Formula; Symmetry; System; Method; Calculated bandgap [eV]
Cs2Co2O5; Cmcm; -; HSE06; 2.88
CrTh2N4; I4/mmm; -; r2SCAN; 0.00
Lu2NiO5; Immm, no. 71; -; r2SCAN+U; 0.00
Co7Ge; Pm-3, no. 200; -; r2SCAN; 0.00
Ti2MoGa; Fm-3m, no. 225; -; r2SCAN; 0.00
TaVO5; P4/n; -; HSE06; 3.32
CdMoS2; P-6m2, no. 187; -; HSE06; 0.00
Na2Fe3Al3H18; C2, no. 5; -; r2SCAN; 0.54
BaBiVO5; Cm, no. 8; -; r2SCAN+rVV10; 2.88
CaYNiF7; Pca21; -; r2SCAN+U; 4.75
sodium orthoplumbate; Cmcm, no. 63; -; GW (G0W0@HSE06); 4.30
BF3·HF; P-1, no. 2; -; GW (G0W0@r2SCAN); 14.19
Mg6HgO8; Fm-3m, no. 225; -; HSE06; 1.44
In2TiF6; P-3m1, no. 164; -; r2SCAN+U; 2.84
Fr2SbH; I4mm; -; HSE06; 1.25
Co4Ga3; I4/mmm, no. 139; -; r2SCAN; 0.00
CuGaGeP3; P4/nmm, no. 129; -; r2SCAN+rVV10; 0.00
LiNbO3-type FeInO3; -; -; HSE06; 3.62
K18BiP5; P-6m2, no. 187; -; HSE06; 0.62
YMgZrN3; Cmcm, no. 63; -; r2SCAN; 1.24
MgGa2GeO6; P2/c, no. 13; -; r2SCAN; 2.98
Tl3In2O5(OH)5; Pm; -; r2SCAN+rVV10; 0.87
KCuMoS4; I-4, no. 82; -; r2SCAN; 1.22
FeBeSi; P4/nmm; -; HSE06; 1.09
Rb5Li5CdMn4Se10; Cm, no. 8; -; r2SCAN+rVV10; 1.90
anti-K2NiF4-type Ca4P2O; -; -; DD-r2SCANH; 2.43
Pb5(PO4)2(P2O7); R-3m, no. 166; -; r2SCANh; 4.53
Sc4C3; I4/mmm, no. 139; -; r2SCAN; 0.00
Zr2SbO6; Cc, no. 9; no spin; r2SCAN; 2.23
CdGa2Te4; P-421m; -; r2SCAN; 0.74
MgNi4Zn3; I4/mmm, no. 139; -; HSE06; 0.00
α-molybdenum disilicide; -; -; PBEsol; 0.00